Relaxed structures from a DFT study of SiHCl2 adsorbed on Si-terminated NiSi2(111) precovered with 5.2 CH2CHCH2 per nm²

They can include metastable forms and reference structures, such as a clean host or a free molecule. Learned potentials proposed many of the starting structures, and made any amorphous part.

A slab (C18Cl2H31Ni36Si73), relaxed in rev-vdW-DF2 with the first 54 atoms held:
160
Lattice="11.5344 0 0 -5.7672 9.9891 0 0 0 30" pbc="T T F"
Si 0 2.22 6
Si 3.845 2.22 6
Si 7.69 2.22 6
Si -1.922 5.55 6
Si 1.922 5.55 6
Si 5.767 5.55 6
Si -3.845 8.879 6
Si 0 8.879 6
Si 3.845 8.879 6
Ni 1.922 1.11 6.785
Ni 5.767 1.11 6.785
Ni 9.612 1.11 6.785
Ni 0 4.44 6.785
Ni 3.845 4.44 6.785
Ni 7.69 4.44 6.785
Ni -1.922 7.769 6.785
Ni 1.922 7.769 6.785
Ni 5.767 7.769 6.785
Si 0 0 7.57
Si 3.845 0 7.57
Si 7.69 0 7.57
Si -1.922 3.33 7.57
Si 1.922 3.33 7.57
Si 5.767 3.33 7.57
Si -3.845 6.659 7.57
Si 0 6.659 7.57
Si 3.845 6.659 7.57
Si 1.922 1.11 9.139
Si 5.767 1.11 9.139
Si 9.612 1.11 9.139
Si 0 4.44 9.139
Si 3.845 4.44 9.139
Si 7.69 4.44 9.139
Si -1.922 7.769 9.139
Si 1.922 7.769 9.139
Si 5.767 7.769 9.139
Ni 0 0 9.924
Ni 3.845 0 9.924
Ni 7.69 0 9.924
Ni -1.922 3.33 9.924
Ni 1.922 3.33 9.924
Ni 5.767 3.33 9.924
Ni -3.845 6.659 9.924
Ni 0 6.659 9.924
Ni 3.845 6.659 9.924
Si 0 2.22 10.709
Si 3.845 2.22 10.709
Si 7.69 2.22 10.709
Si -1.922 5.55 10.709
Si 1.922 5.55 10.709
Si 5.767 5.55 10.709
Si -3.845 8.879 10.709
Si 0 8.879 10.709
Si 3.845 8.879 10.709
Si 7.724 0.002 12.296
Si -1.89 3.321 12.289
Si 1.952 3.317 12.29
Si 5.801 3.322 12.289
Si -3.821 6.624 12.291
Si 0.034 6.636 12.301
Si 3.863 6.656 12.299
Si -1.877 9.947 12.288
Si -5.738 9.964 12.284
Ni 0.027 2.197 13.021
Ni 3.891 2.183 13.016
Ni -1.897 5.531 13.028
Ni 5.785 5.534 13.044
Ni -3.807 8.834 13.028
Ni 0.053 8.851 13.044
Ni 3.873 8.883 13.028
Ni 7.727 2.243 13.051
Ni 1.955 5.53 13.058
Si 1.958 1.079 13.723
Si 5.837 1.091 13.78
Si 0.012 4.425 13.829
Si 3.875 4.403 13.789
Si -1.869 7.729 13.813
Si 5.786 7.76 13.805
Si 9.629 1.104 13.85
Si 7.73 4.454 13.89
Si 1.975 7.75 13.853
Si 3.914 2.094 15.441
Si 0.074 2.159 15.399
Si 7.791 2.278 15.513
Si -1.881 5.496 15.537
Si 1.945 5.496 15.532
Si 5.723 5.543 15.455
Si -3.773 8.806 15.454
Si 0.113 8.816 15.526
Si 3.889 8.899 15.489
Ni 1.99 1.019 15.952
Ni 5.891 1.044 16.009
Ni 3.854 4.303 16.034
Ni 9.665 1.125 16.123
Ni 0.017 4.359 16.084
Ni -1.809 7.745 16.052
Ni 2.038 7.719 16.114
Ni 5.786 7.766 16.059
Ni 7.645 4.553 16.186
Si 5.788 3.24 16.813
Si 1.931 3.21 16.859
Si 3.912 6.542 16.939
Si -3.805 6.758 16.934
Si -5.692 9.985 16.888
Si -1.863 9.97 16.921
Si 0.063 6.579 16.986
Si 2.001 9.954 17.011
Si -1.214 2.871 17.556
C 7.696 4.222 18.236
C 6.598 3.222 18.541
H 5.47 5.709 18.507
H -3.295 8.376 18.524
C 0.261 0.594 18.698
H 6.974 2.197 18.654
C 1.462 2.877 18.683
C 9.115 3.904 18.651
H 7.393 5.147 18.733
C 4.448 6.062 18.734
C 4.332 0.319 18.801
H 4.684 1.364 18.79
C 0.123 2.129 18.799
H -1.876 4.857 18.759
H 1.585 6.45 18.847
C -3.471 7.314 18.762
C 0.531 6.782 18.87
H -0.521 9.688 18.87
H 3.709 4.032 19.041
H -2.495 6.89 19.044
H 0.558 7.874 19.03
H 1.229 0.263 19.107
H 2.266 2.329 19.197
H 1.388 3.865 19.159
H 11.014 0.098 19.292
H 4.552 6.987 19.3
Si 8.156 0.281 19.421
H 5.992 3.468 19.427
C 3.75 5.016 19.518
H 9.138 1.38 19.575
H 9.122 3.435 19.657
H -0.285 2.349 19.807
C 7.101 7.238 19.893
H 6.265 7.942 19.852
C 3.523 0.094 20.034
H -0.135 5.02 20.02
C -0.145 6.115 20.013
H -2.615 9.075 20.23
Cl 3.343 8.668 20.361
C 3.227 5.161 20.743
Cl 6.732 0.713 20.899
H 3.718 2.037 20.884
C 3.322 1.022 20.977
C 7.211 6.432 20.958
H 8.034 5.721 21.056
C -0.674 6.758 21.062
H -0.676 7.85 21.123
H 2.755 4.32 21.256
H 3.234 6.114 21.272
H 6.472 6.453 21.76
H 2.772 0.788 21.89
H -1.107 6.214 21.902

A slab (C18Cl2H31Ni36Si73), relaxed in rev-vdW-DF2 with the first 54 atoms held:
160
Lattice="11.5344 0 0 -5.7672 9.9891 0 0 0 30" pbc="T T F"
Si 0 2.22 6
Si 3.845 2.22 6
Si 7.69 2.22 6
Si -1.922 5.55 6
Si 1.922 5.55 6
Si 5.767 5.55 6
Si -3.845 8.879 6
Si 0 8.879 6
Si 3.845 8.879 6
Ni 1.922 1.11 6.785
Ni 5.767 1.11 6.785
Ni 9.612 1.11 6.785
Ni 0 4.44 6.785
Ni 3.845 4.44 6.785
Ni 7.69 4.44 6.785
Ni -1.922 7.769 6.785
Ni 1.922 7.769 6.785
Ni 5.767 7.769 6.785
Si 0 0 7.57
Si 3.845 0 7.57
Si 7.69 0 7.57
Si -1.922 3.33 7.57
Si 1.922 3.33 7.57
Si 5.767 3.33 7.57
Si -3.845 6.659 7.57
Si 0 6.659 7.57
Si 3.845 6.659 7.57
Si 1.922 1.11 9.139
Si 5.767 1.11 9.139
Si 9.612 1.11 9.139
Si 0 4.44 9.139
Si 3.845 4.44 9.139
Si 7.69 4.44 9.139
Si -1.922 7.769 9.139
Si 1.922 7.769 9.139
Si 5.767 7.769 9.139
Ni 0 0 9.924
Ni 3.845 0 9.924
Ni 7.69 0 9.924
Ni -1.922 3.33 9.924
Ni 1.922 3.33 9.924
Ni 5.767 3.33 9.924
Ni -3.845 6.659 9.924
Ni 0 6.659 9.924
Ni 3.845 6.659 9.924
Si 0 2.22 10.709
Si 3.845 2.22 10.709
Si 7.69 2.22 10.709
Si -1.922 5.55 10.709
Si 1.922 5.55 10.709
Si 5.767 5.55 10.709
Si -3.845 8.879 10.709
Si 0 8.879 10.709
Si 3.845 8.879 10.709
Si 7.723 0.007 12.295
Si -1.885 3.319 12.289
Si 1.954 3.318 12.291
Si 5.801 3.328 12.288
Si -3.822 6.625 12.29
Si 0.031 6.639 12.3
Si 3.86 6.659 12.297
Si -5.736 9.965 12.285
Si -1.879 9.952 12.288
Ni 0.035 2.194 13.025
Ni 3.892 2.188 13.016
Ni -1.899 5.528 13.025
Ni 5.781 5.54 13.044
Ni -3.807 8.836 13.03
Ni 0.05 8.856 13.045
Ni 3.871 8.886 13.025
Ni 7.728 2.251 13.051
Ni 1.951 5.534 13.057
Si 1.964 1.077 13.739
Si 5.838 1.097 13.774
Si 9.631 1.109 13.846
Si 0.011 4.424 13.824
Si 3.872 4.407 13.791
Si -1.871 7.726 13.802
Si 1.975 7.753 13.85
Si 5.784 7.766 13.807
Si 7.724 4.46 13.896
Si 3.921 2.112 15.444
Si 0.094 2.151 15.403
Si 7.797 2.295 15.514
Si -1.886 5.479 15.538
Si 1.938 5.501 15.532
Si 5.715 5.558 15.456
Si -3.766 8.805 15.459
Si 0.107 8.82 15.515
Si 3.887 8.907 15.485
Ni 2.019 1.016 15.975
Ni 5.899 1.062 16.002
Ni 3.846 4.316 16.037
Ni -1.811 7.718 16.037
Ni 9.669 1.133 16.115
Ni 0.015 4.352 16.076
Ni 2.032 7.728 16.11
Ni 5.783 7.783 16.061
Ni 7.631 4.572 16.195
Si 5.778 3.248 16.816
Si 0.079 0.01 16.898
Si 1.928 3.212 16.876
Si 3.904 6.557 16.934
Si -1.818 9.948 16.883
Si 0.062 6.575 16.98
Si -3.815 6.779 16.963
Si 2.012 9.964 17.004
Si -1.24 2.884 17.546
C 7.675 4.238 18.243
C 6.581 3.232 18.544
H 5.462 5.739 18.506
C 9.095 3.921 18.646
H -3.405 8.423 18.598
H 5.501 0 18.695
C 0.256 0.622 18.704
H 6.963 2.209 18.658
C 1.404 2.94 18.7
H -1.895 4.876 18.743
H 7.369 5.159 18.746
C 4.436 6.082 18.729
C 0.087 2.156 18.802
H 1.573 6.339 18.837
C -3.534 7.349 18.808
C -1.356 9.845 18.773
C 0.55 6.759 18.862
H 3.682 4.055 19.003
H 0.672 7.845 19.005
H 1.232 0.31 19.109
H 1.28 3.948 19.123
H -2.546 6.949 19.09
H -1.518 8.811 19.098
H 11.021 0.114 19.305
H 2.199 2.445 19.272
H 4.529 7.006 19.299
Si 8.17 0.3 19.429
H 5.97 3.475 19.427
C 3.744 5.026 19.506
H 9.174 1.382 19.564
H 4.139 1.864 19.615
H 9.111 3.457 19.654
C 3.863 0.813 19.762
H -0.336 2.367 19.805
C 7.05 7.225 19.944
H 6.209 7.925 19.934
H -0.248 5.073 20.045
C -0.173 6.165 20.017
Cl 3.32 8.67 20.374
C 3.25 5.143 20.744
C 3.124 0.477 20.826
Cl 6.775 0.784 20.921
C 7.18 6.393 20.986
H -2.917 9.427 21.032
H 8.012 5.687 21.057
C -0.654 6.861 21.056
H -0.574 7.951 21.104
H 2.786 4.291 21.245
H 3.279 6.082 21.299
H 2.772 1.23 21.533
H 6.453 6.388 21.799
H -1.128 6.363 21.902

A slab (C18Cl2H31Ni36Si73), relaxed in rev-vdW-DF2 with the first 54 atoms held:
160
Lattice="11.5344 0 0 -5.7672 9.9891 0 0 0 30" pbc="T T F"
Si 0 2.22 6
Si 3.845 2.22 6
Si 7.69 2.22 6
Si -1.922 5.55 6
Si 1.922 5.55 6
Si 5.767 5.55 6
Si -3.845 8.879 6
Si 0 8.879 6
Si 3.845 8.879 6
Ni 1.922 1.11 6.785
Ni 5.767 1.11 6.785
Ni 9.612 1.11 6.785
Ni 0 4.44 6.785
Ni 3.845 4.44 6.785
Ni 7.69 4.44 6.785
Ni -1.922 7.769 6.785
Ni 1.922 7.769 6.785
Ni 5.767 7.769 6.785
Si 0 0 7.57
Si 3.845 0 7.57
Si 7.69 0 7.57
Si -1.922 3.33 7.57
Si 1.922 3.33 7.57
Si 5.767 3.33 7.57
Si -3.845 6.659 7.57
Si 0 6.659 7.57
Si 3.845 6.659 7.57
Si 1.922 1.11 9.139
Si 5.767 1.11 9.139
Si 9.612 1.11 9.139
Si 0 4.44 9.139
Si 3.845 4.44 9.139
Si 7.69 4.44 9.139
Si -1.922 7.769 9.139
Si 1.922 7.769 9.139
Si 5.767 7.769 9.139
Ni 0 0 9.924
Ni 3.845 0 9.924
Ni 7.69 0 9.924
Ni -1.922 3.33 9.924
Ni 1.922 3.33 9.924
Ni 5.767 3.33 9.924
Ni -3.845 6.659 9.924
Ni 0 6.659 9.924
Ni 3.845 6.659 9.924
Si 0 2.22 10.709
Si 3.845 2.22 10.709
Si 7.69 2.22 10.709
Si -1.922 5.55 10.709
Si 1.922 5.55 10.709
Si 5.767 5.55 10.709
Si -3.845 8.879 10.709
Si 0 8.879 10.709
Si 3.845 8.879 10.709
Si 7.719 0.006 12.296
Si -1.889 3.316 12.286
Si 1.955 3.317 12.291
Si 5.799 3.325 12.288
Si -3.821 6.623 12.29
Si 0.032 6.64 12.3
Si 3.858 6.657 12.296
Si -5.739 9.957 12.284
Si -1.875 9.951 12.29
Ni 0.031 2.186 13.018
Ni 3.894 2.187 13.021
Ni 7.724 2.249 13.05
Ni -1.899 5.526 13.024
Ni 5.781 5.537 13.042
Ni -3.803 8.831 13.033
Ni 0.052 8.855 13.047
Ni 3.863 8.882 13.029
Ni 1.953 5.534 13.058
Si 1.965 1.075 13.727
Si 5.84 1.093 13.793
Si 9.623 1.105 13.844
Si 0.013 4.419 13.797
Si 3.874 4.407 13.799
Si -1.865 7.721 13.816
Si 5.781 7.761 13.791
Si 7.72 4.457 13.894
Si 1.97 7.749 13.875
Si 0.09 2.132 15.389
Si 3.921 2.12 15.451
Si 7.786 2.292 15.515
Si -1.874 5.46 15.528
Si 1.937 5.501 15.524
Si 5.719 5.567 15.463
Si -3.768 8.798 15.456
Si 0.093 8.825 15.518
Si 3.859 8.901 15.491
Ni 2.021 1.012 15.96
Ni 5.891 1.059 16.027
Ni 0.022 4.326 16.039
Ni 3.851 4.33 16.047
Ni 5.764 7.79 16.034
Ni 9.656 1.128 16.113
Ni -1.811 7.701 16.058
Ni 7.629 4.568 16.19
Ni 2.008 7.723 16.151
Si 5.775 3.249 16.833
Si 0.071 0.011 16.871
Si 1.932 3.214 16.856
Si -3.794 6.78 16.95
Si -1.835 9.942 16.889
Si 0.058 6.561 16.965
Si 3.903 6.56 16.968
Si 2.008 9.956 17.036
Si -1.232 2.875 17.534
C 7.684 4.224 18.233
H 5.468 5.695 18.525
C 6.591 3.224 18.554
C 9.111 3.928 18.628
H -3.665 8.487 18.586
C 0.273 0.615 18.676
H 6.963 2.197 18.663
C 1.439 2.897 18.677
H -1.905 4.899 18.699
H 7.384 5.149 18.73
H 1.487 5.856 18.72
H -0.35 9.796 18.731
C 0.106 2.143 18.78
C 4.464 6.084 18.77
C 0.445 6.214 18.831
C -4.002 7.453 18.774
C -1.453 9.797 18.785
H 6.459 7.519 18.987
H 1.257 0.311 19.065
H 3.676 4.073 19.076
H -1.745 8.791 19.111
H 2.235 2.346 19.194
H 1.358 3.877 19.163
H -0.143 5.357 19.192
H 11.059 0.096 19.288
H 4.592 7.008 19.341
Si 8.243 0.33 19.44
H 5.994 3.471 19.445
H 9.183 1.468 19.543
H 0.904 8.241 19.516
H 4.245 1.845 19.608
H 9.143 3.492 19.647
C 3.747 5.053 19.559
C 3.883 0.824 19.773
H -0.309 2.356 19.786
C 0.446 7.302 19.836
C -3.276 6.889 19.939
H -2.183 6.872 19.882
Cl 3.53 8.8 20.426
C 3.239 5.206 20.788
C 3.151 0.559 20.863
Cl 6.816 0.767 20.913
C 7.67 6.429 21.051
C -0.009 7.199 21.088
H -2.969 9.537 21.084
H 6.582 6.423 21.167
H 2.755 4.372 21.301
H 3.269 6.16 21.318
H -0.457 6.271 21.457
H 2.888 1.345 21.573
H 0.057 8.036 21.785
H -3.276 6.039 21.883

A slab (C18H30Ni36Si72), relaxed in rev-vdW-DF2 with the first 54 atoms held:
156
Lattice="11.5344 0 0 -5.7672 9.9891 0 0 0 30" pbc="T T F"
Si 0 2.22 6
Si 3.845 2.22 6
Si 7.69 2.22 6
Si -1.922 5.55 6
Si 1.922 5.55 6
Si 5.767 5.55 6
Si -3.845 8.879 6
Si 0 8.879 6
Si 3.845 8.879 6
Ni 1.922 1.11 6.785
Ni 5.767 1.11 6.785
Ni 9.612 1.11 6.785
Ni 0 4.44 6.785
Ni 3.845 4.44 6.785
Ni 7.69 4.44 6.785
Ni -1.922 7.769 6.785
Ni 1.922 7.769 6.785
Ni 5.767 7.769 6.785
Si 0 0 7.57
Si 3.845 0 7.57
Si 7.69 0 7.57
Si -1.922 3.33 7.57
Si 1.922 3.33 7.57
Si 5.767 3.33 7.57
Si -3.845 6.659 7.57
Si 0 6.659 7.57
Si 3.845 6.659 7.57
Si 1.922 1.11 9.139
Si 5.767 1.11 9.139
Si 9.612 1.11 9.139
Si 0 4.44 9.139
Si 3.845 4.44 9.139
Si 7.69 4.44 9.139
Si -1.922 7.769 9.139
Si 1.922 7.769 9.139
Si 5.767 7.769 9.139
Ni 0 0 9.924
Ni 3.845 0 9.924
Ni 7.69 0 9.924
Ni -1.922 3.33 9.924
Ni 1.922 3.33 9.924
Ni 5.767 3.33 9.924
Ni -3.845 6.659 9.924
Ni 0 6.659 9.924
Ni 3.845 6.659 9.924
Si 0 2.22 10.709
Si 3.845 2.22 10.709
Si 7.69 2.22 10.709
Si -1.922 5.55 10.709
Si 1.922 5.55 10.709
Si 5.767 5.55 10.709
Si -3.845 8.879 10.709
Si 0 8.879 10.709
Si 3.845 8.879 10.709
Si 7.72 0.002 12.28
Si -1.882 3.324 12.289
Si 1.96 3.319 12.292
Si 5.808 3.32 12.292
Si 0.022 6.64 12.3
Si 3.865 6.635 12.298
Si 7.712 6.613 12.302
Si -5.741 9.964 12.282
Si -1.887 9.959 12.285
Ni 0.045 2.199 13.021
Ni 3.893 2.194 13.028
Ni 7.739 2.235 13.036
Ni -3.813 8.832 13.021
Ni 0.039 8.868 13.029
Ni 3.867 8.866 13.014
Ni -1.899 5.527 13.058
Ni 1.941 5.527 13.063
Ni 5.789 5.52 13.067
Si 1.971 1.073 13.742
Si 5.842 1.109 13.795
Si 9.644 1.101 13.815
Si 3.868 4.408 13.825
Si -1.875 7.737 13.809
Si 1.954 7.751 13.811
Si 5.785 7.753 13.8
Si 0.007 4.416 13.866
Si 7.727 4.433 13.931
Si 0.114 2.132 15.396
Si 3.878 8.857 15.437
Si 3.909 2.137 15.465
Si 7.822 2.264 15.498
Si 1.905 5.495 15.53
Si 5.741 5.512 15.521
Si -3.789 8.794 15.458
Si 0.068 8.876 15.465
Si -1.899 5.475 15.6
Ni 2.023 1.001 15.981
Ni 5.89 1.112 16.024
Ni -1.833 7.745 16.048
Ni 5.777 7.748 16.046
Ni 9.723 1.08 16.072
Ni 0.002 4.326 16.14
Ni 3.825 4.352 16.084
Ni 1.967 7.737 16.064
Ni 7.654 4.486 16.241
Si 1.942 3.201 16.913
Si 5.757 3.261 16.899
Si 0.031 6.607 16.933
Si 3.851 6.606 16.91
Si -3.833 6.735 16.936
Si -5.677 9.951 16.896
Si -1.807 9.964 16.943
Si 2.02 9.97 16.881
Si -1.142 2.813 17.566
C 7.73 3.994 18.297
H -3.299 8.3 18.616
C 0.199 0.505 18.734
C 1.523 2.753 18.732
C 8.871 3.088 18.694
C 6.34 3.496 18.692
H 7.899 4.975 18.739
H 5.543 0.129 18.762
C 4.459 0.343 18.817
C 0.157 2.046 18.83
H 8.516 2.051 18.849
H 1.437 6.393 18.847
C 4.101 6.584 18.818
C 0.372 6.69 18.826
C -3.504 7.23 18.785
H 4.364 1.439 18.902
H 5.2 6.478 18.853
H -2.541 6.756 19.037
H 0.35 7.746 19.146
H 1.094 0.09 19.229
H 10.845 0.078 19.235
H 2.333 2.145 19.162
H 5.763 4.266 19.222
H 3.872 7.591 19.211
H 6.349 2.574 19.292
H 1.489 3.7 19.295
H 3.622 4.492 19.276
H -0.561 4.787 19.399
H 9.267 3.422 19.676
C 3.52 5.511 19.668
H -0.265 2.295 19.824
C -0.362 5.8 19.766
C 7.077 7.121 19.922
H 6.303 7.894 19.96
C -1.88 9.654 20.009
H -1.692 8.581 20.088
C 2.949 5.689 20.864
C 7.127 6.229 20.921
C 3.226 0.259 21.012
H 3.021 1.332 21.018
H 7.886 5.444 20.957
C -0.728 6.113 21.014
H 2.815 6.687 21.292
H 2.576 4.848 21.45
H -0.542 7.103 21.44
H -1.225 5.387 21.66
H 6.397 6.251 21.731
H -2.895 9.672 21.869
